Simulation summary

formula & system & theory & remark & result \\
\hline
ferroelectric orthorhombic hafnium(IV) oxide & Nb replacing Hf & HSE06 & the carriers may be the host's own; a charge may not be stable; a further charge may be stable; this method missed its lab check & lowest stable net charge -5 e \\
a 5-layer stack of GaSe in AbbA CaaC AbbA CaaC AbbA stacking & sites lettered from the bottom, anions in capitals & rev-vdW-DF2 with spin-orbit coupling & not checked against measurements & CBM at Γ vs. vacuum (top surface) -4.430 eV; share of the CBM partial charge density in layer 1 from the bottom 15 %; share of the CBM partial charge density in layer 2 from the bottom 22 %; share of the CBM partial charge density in layer 3 from the bottom 25 %; share of the CBM partial charge density in layer 4 from the bottom 22 %; share of the CBM partial charge density in layer 5 from the bottom 15 % \\
MoOI3(a) → MoOI2(a) + I(a) on the Mo(110) surface with a preadsorbed oxygen density of 8.0 atoms/nm² & slab cell with a surface area of 1.12 nm² & optB88-vdW//rev-vdW-DF2 & the same calculation in rev-vdW-DF2 missed its lab check on clean surfaces' barriers; the barrier may be too high, as the path starts above the reactants' lowest state; the saddle has no imaginary mode on a rigid slab; the layer rearranges into a higher form than its reference, and a lower one may exist & TS energy shift, covered minus clean surface, gas-referenced 2.78 eV \\
the reaction CH2OH* → HCHO* + H* on Rh(211) & - & r2SCAN+rVV10//rev-vdW-DF2 & the same calculation in rev-vdW-DF2 missed its lab check; the slab's lower magnetic state isn't used & reaction barrier measured from the adsorbed reactant 0.61 eV \\